{"compound": "sodium arsenide", "space_group": "#225", "expt.": "Na3As (hexagonal, P63/mmc): density = 2.328 g/cm³", "method": "r2SCAN+rVV10", "crystal density [g/cm3]": 2.73, "formation energy with respect to competing phases [meV atom⁻¹]": 36, "cohesive energy [eV/atom]": 2.12}
{"compound": "LuIn3", "space_group": "Pm-3m", "method": "r²SCAN", "bulk modulus B [GPa]": 62}
{"compound": "TaZrC", "space_group": "#12", "method": "r²SCAN", "γ (most stable face and termination, C-rich limit) [J/m2]": 2.21, "C-rich-limit work function ϕ of the energetically favoured termination of the easiest-to-form face [eV]": 4.64}
{"compound": "W17MnS36", "space_group": "#38", "method": "r2SCAN+rVV10", "crystal density [g/cm3]": 7.38, "formation energy with respect to competing phases [meV atom⁻¹]": 32, "cohesive energy [eV/atom]": 5.64}
{"compound": "RuTeSe", "space_group": "#61", "method": "r²SCAN", "volume per atom [Å3/atom]": 20.4}
{"compound": "LuV30C30H", "space_group": "R-3", "method": "r²SCAN", "net spin moment [μ_B/atom]": 0.00}
{"compound": "NbZrBa2O6", "space_group": "#148", "system": "neutral Zr vacancy, Zr-rich chemical potentials", "method": "r²SCAN", "formation energy E_f [eV]": 0.64}
{"compound": "Hf5GaGe3", "space_group": "P63/mcm", "system": "(11-22) surface", "method": "r²SCAN", "E_vac − E_F [eV]": 4.14}